BeCd3O4 [Pmn21] was studied in G0W0 with spin-orbit coupling, where its theoretical band gap equals 1.99 eV. Within r2SCAN+rVV10, SrPd [Fm-3m] (remark: without spin-orbit coupling) is found to have a theoretical band gap of 0.00 eV. Within r2SCAN, TaLaO4 [P2/c] is found to have a theoretical band gap of 4.43 eV. WHf11Y12N24 [P-3m1] was studied in r2SCAN, where its theoretical band gap equals 0.00 eV. Cr2Te4O11 [P21/c] was studied in HSE06, where its theoretical band gap equals 3.67 eV. Within HSE06, Zn2CuBS4 [I-42m] is found to have a theoretical band gap of 3.40 eV. Within HSE06, AlGa3SbAs3 [P3m1] is found to have a theoretical band gap of 0.60 eV. Within r2SCAN, SnIn2Cu3 [P6/mmm] is found to have a theoretical band gap of 0.00 eV. Within HSE06, Cd5I8 [P2/m] is found to have a theoretical band gap of 2.72 eV. Within r2SCAN, NiCo9Fe5Si5 [Imm2] is found to have a theoretical band gap of 0.00 eV. La2ScAlO6 [R-3] was studied in HSE06, where its theoretical band gap equals 6.05 eV. Within r2SCAN+rVV10, LuY3S6 [P21/m] is found to have a theoretical band gap of 1.01 eV. W3La2O12 [Pbcn] was studied in HSE06, where its theoretical band gap equals 6.27 eV. Al7Ga8TlAs16 [I-42m] was studied in HSE06, where its theoretical band gap equals 1.65 eV. Within HSE06, HfZnLa2O6 [P21/c] is found to have a theoretical band gap of 5.84 eV. ZnBi2B2O7 [P-421m] was studied in HSE06+D3, where its theoretical band gap equals 3.68 eV. When ZnBi2B2O7 (phase not stated) is measured, the band gap is 3.03 eV.